Computed values

Q: What does r2SCAN+D3(BJ) give for Ga4Al4TeSe7 in P3m1 (-0.75% biaxial strain in the (0001) plane)?
A: The volume is 25.1 Å³ per atom.

Q: What does PET-MAD-S 1.6 (machine-learned potential) give for Mg4ZnCdO6 in C2, No. 5 (+1% uniaxial strain along [010])?
A: The volume is 10.1 Å³ per atom.

Task: estimate the mBEEF result for YCo in Cmcm.
Answer: volume 20.0 Å³ per atom

Task: estimate the MACE-MPA-0 (machine-learned potential) result for PtNiCu2Al6 in P3m1, No. 156.
Answer: volume 14.9 Å³ per atom